Q: What does r2SCAN on r2SCAN+rVV10 geometries give for a surface O atom (bonded to Si, and to C of the adsorbate; 1.2 Å below the adsorbate-free surface's top heavy atom) beside reacted benzaldehyde (inserted into a surface Si-O bond) on dehydrated amorphous SiO2 with strained, exposed Si sites and 1.4 free OH/nm² (coverage 0.69 × 10¹⁴ cm⁻²) (remark: one small patch, and a learned potential made the glass; the surface is metastable, as it has a lower form; other products may be lower)?
A: The Bader effective charge of oxygen in the ground state is -1.39 e and the q_Bader(O) with the core hole (hole charge included) is -0.80 e.